Simulation summary

When h-BN-like bulk ZnO (layers kept flat) with 50 cat.% Mg overall and alternating Mg-containing and Mg-free basal planes (fully relaxed Zn24Mg24O48 supercell) is calculated with DFT (PBEsol) (remark: not checked against measurements), the energy relative to the wurtzite phase is 9.7 meV per formula unit.
When the rock-salt TiN(001) / bcc W(110) junction (listed from the bottom up, matched at 12:15 surface cells, strained by up to 1.7%, each crystal's close-packed rows turned from the last one's by 8°) is calculated with DFT (r2SCAN) (remark: an idealized interface), the interlayer spacing (between the lower TiN and the upper W) is 2.09 Å, the shortest N-W distance (between the lower TiN and the upper W) is 2.11 Å and the shortest Ti-W distance (between the lower TiN and the upper W) is 2.66 Å.
We ran rev-vdW-DF2 on CHCHO adsorbed on Ru(0001) and found that its shortest bond from adsorbate C to surface Ru is 2.14 Å, its shortest bond from adsorbate O to surface Ru is 2.08 Å, its C-H bond length within the adsorbate is 1.11 Å, its C-C bond length within the adsorbate is 1.42 Å and its C-O bond length within the adsorbate is 1.28 Å.
We ran HISS on a native hafnium interstitial in m-HfO2 (spin state with total moment 1 μB for defect charge +3 and 0 μB for defect charge +2) (remark: such values missed their lab check) and found that its vertical emission energy if radiative (electron capture at charge +3) is 1.07 eV and its vertical photoionization energy (electron release from charge +2) is 2.81 eV.
We ran DFT (r2SCAN) on w-AlN:(Be,O) with Be substituting 2.08% of cations and O substituting 2.08% of anions (0 GPa, Al47BeN47O quasirandom supercell, single configuration, one polar domain) (remark: not checked against measurements) and found that its piezoelectric constant e33 is 1.47 C/m², its piezoelectric constant e31 is -0.55 C/m², its piezoelectric constant e15 is -0.28 C/m² and its piezoelectric constant e31,f of a clamped film is -0.95 C/m².
We ran DFT (PBEsol) on La/Al co-doped SrTiO3 perovskite (1 La replacing Sr and 1 Al replacing Ti per 4 f.u.) (lowest arrangement found, (001) film clamped to the lattice of SrMoO3, space group P1, pseudocubic axes a ≤ b) (remark: not checked against measurements; for one orientation of the dopants; omits the quantum motion that keeps real SrTiO3 non-polar; includes local shifts around the defects) and found that its mean polar displacement of Ti along a is 0.060 Å, its mean polar displacement of Ti along b is 0.077 Å and its mean polar displacement of Ti along c is 0.006 Å.
We ran r2SCAN + Boltzmann transport with a constant mean free path on TiOsSi (Ima2) (relaxed using the r2SCAN functional, c the shortest axis and b the longest) (remark: this method missed its lab check; a component's sign depends on the scattering that is assumed; the bands' parts of the mean Hall coefficient nearly cancel, so unequal scattering could change even its sign; so anisotropic that a polycrystal's value can lie far from the mean) and found that its ordinary weak-field Hall coefficient at 295 K (negative if electron-like) (field along a) is 0.452 ×10⁻¹⁰ m³/C, its ordinary weak-field Hall coefficient at 295 K (negative if electron-like) (field along b) is 5.53 ×10⁻¹⁰ m³/C, its ordinary weak-field Hall coefficient at 295 K (negative if electron-like) (field along c) is -9.71 ×10⁻¹⁰ m³/C and its ordinary weak-field Hall coefficient at 295 K (negative if electron-like) (averaged over directions) is -1.25 ×10⁻¹⁰ m³/C.
When the hydrogen–hydrogen complex (H_i–H_i) in alpha-Al2O3 (charge -1, spin 1/2, about C1 symmetry, nucleus: O with 4 Al at 1.86 to 1.95 Å and 1 H at 2.03 Å, 2.03 Å from the atom with the most spin) is calculated with r2SCAN on HSE06 geometries (remark: this charge is never the stable one), the quadrupole coupling eQVzz/h of ¹⁷O is 2.09 MHz and the net spin on the atom (in its Voronoi cell) is 0.052 electrons.
When initially bare Cu(111), after adsorbing 18.2 F per nm² (0.66 nm² cell) is calculated with r2SCAN+rVV10 (remark: a rebuilt layer, which a real surface needn't reach; from a provisional projection), the mean ICOHP of the intact back bonds to Cu before the modification (surface Cu bonded to 1 F of the added atoms) is -0.85 eV and the mean ICOHP of the intact back bonds to Cu after the modification (surface Cu bonded to 1 F of the added atoms) is -0.83 eV.
When a pair of neutral S and Tc atoms in vacuum (lowest-lying state found, measured from the free-atom dissociation limit) is calculated with scalar-relativistic Hartree-Fock (remark: not checked against measurements), the interaction energy (0.6 Å apart) is 733.5 eV, the interaction energy (0.7 Å apart) is 450.3 eV, the interaction energy (0.8 Å apart) is 283.2 eV, the interaction energy (0.9 Å apart) is 177.6 eV, the interaction energy (1 Å apart) is 111.8 eV and the interaction energy (1.1 Å apart) is 71.03 eV.
When substitutional N at the O site in a-InGaZnO with In:Ga:Zn = 2:1:3 (charge +1, as N bonded to an O, with O bonded to Zn at 1.92 Å, In at 2.36 Å, and N bonded to Zn at 2.05 Å, In at 2.10 Å, In at 2.17 Å) is calculated with DFT (r2SCAN) (remark: a learned potential made the glass), the O-N bond length is 1.517 Å, the highest harmonic wavenumber of the defect's atoms, with the host held is 767 cm-1, the Bader charge of that O is -0.89 e and the Bader charge of that N is -0.90 e.
We ran PBE0-D3(BJ) on r2SCAN+rVV10 geometries on one H2 molecule in densified non-crystalline SiO2 (lowest-energy site in one cell, centered 2.64 Å from the nearest atom of the pristine glass, shortest contact H–O 2.47 Å) (remark: not checked against measurements; the glass is a bond-switching model) and found that its solution energy (from the free gas, negative if bound) is -0.06 eV.